Pt$_5$InP (No. 123) | RPA@r2SCAN | formation enthalpy: -0.5 eV/atom
Cd$_2$BeSSe$_2$ (No. 156) | MACE-MPA-0 (machine-learned potential) | formation enthalpy: -0.6 eV/atom
V$_3$Ru (No. 71) | GGA-PBEsol | formation enthalpy: -0.3 eV/atom
AuCuHgGeS$_4$ (No. 82) | HSE06 hybrid DFT | formation enthalpy: -0.3 eV/atom
BaSrAgBi (No. 216) | r2SCAN meta-GGA | formation enthalpy: -0.8 eV/atom
ZrSn$_3$Se$_8$ (No. 10) | HSE06 hybrid DFT (remark: doubtful: it includes the strain energy of another functional's geometry) | formation enthalpy: -0.6 eV/atom
MgCd2AsClI2 (Pm) | GGA-PBEsol | formation enthalpy: -0.8 eV/atom
Y$_4$GaN$_5$ (No. 71) | PET-MAD-S 1.6 (machine-learned potential) | formation enthalpy: -1.6 eV/atom
TaTiRu4Rh2 (P4/mmm) | DFT-LDA | formation enthalpy: -0.3 eV/atom
Na$_3$Sr$_3$AsSb$_2$ (No. 189) | GGA-PBEsol | formation enthalpy: -0.9 eV/atom
CaRuCuSi$_2$ (No. 119) | SOGGA11 | formation enthalpy: -0.5 eV/atom
Mg$_2$BiPO$_6$ (No. 63) | GGA-PBEsol | formation enthalpy: -2.4 eV/atom
TiGeSi (F222) | HSE06 hybrid DFT (remark: doubtful: it includes the strain energy of another functional's geometry) | formation enthalpy: -0.5 eV/atom
Li2Tl2SSe3 (C2) | optB88-vdW | formation enthalpy: -0.7 eV/atom
TiTaS$_3$Se (No. 156) | r2SCAN+rVV10 | formation enthalpy: -1.4 eV/atom
RbScTeSe (P1) | GGA-PBEsol | formation enthalpy: -1.4 eV/atom
RuNi2Zn3 (P4/mmm) | AM05 (remark: doubtful: it includes the strain energy of another functional's geometry) | formation enthalpy: -0.1 eV/atom
Sc$_2$SnO$_5$ (No. 36) | r2SCAN meta-GGA | formation enthalpy: -3.0 eV/atom
AlN (No. 194) | PBEsol+D3(BJ) (remark: doubtful: it includes the strain energy of another functional's geometry) | formation enthalpy: -1.3 eV/atom [measured: AlN (hexagonal, P63mc): formation enthalpy = -318.6 kJ/mol]
Ti$_2$CuAl$_3$ (No. 65) | r2SCAN+SOC | formation enthalpy: -0.4 eV/atom
HfTiB$_4$ (No. 71) | GGA-PBEsol | formation enthalpy: -1.1 eV/atom
La$_3$BiAs$_2$ (No. 71) | vdW-DF-cx (remark: doubtful: it includes the strain energy of another functional's geometry) | formation enthalpy: -1.4 eV/atom
K$_2$CaGeO$_4$ (No. 82) | vdW-DF-C09 | formation enthalpy: -2.2 eV/atom
Ca$_2$Al$_2$Se$_5$ (No. 164) | RPA@r2SCAN | formation enthalpy: -1.6 eV/atom